## diamond cubic Si, Cr$_{\mathrm{Si}}$ defect, charge -1, spin 3/2, about C3v symmetry, nucleus: Si with 4 Si at 2.34 to 2.36 Å, 5.86 Å from the atom with the most spin, mean of 3 alike
HSE06 hybrid DFT results
remark: the isotropic part lacks core polarization
²⁹Si principal hyperfine coupling constant (smallest in magnitude): -2.74 MHz
²⁹Si principal hyperfine coupling constant (intermediate in magnitude): -2.79 MHz
largest-magnitude principal component of A(²⁹Si): -3.53 MHz

## 4H-SiC, Zn$_{\mathrm{Si}}$ defect, 4H polytype, charge +1, spin 3/2, on the hexagonal site of Si, about C3v symmetry, nucleus: Si with 4 C at 1.87 to 1.88 Å, 1.87 Å from the atom with the most spin, mean of 3 alike
HSE06 hybrid DFT results
remark: the isotropic part lacks core polarization
²⁹Si principal hyperfine coupling constant (smallest in magnitude): 6.04 MHz
²⁹Si principal hyperfine coupling constant (intermediate in magnitude): 7.22 MHz
largest-magnitude principal component of A(²⁹Si): 7.47 MHz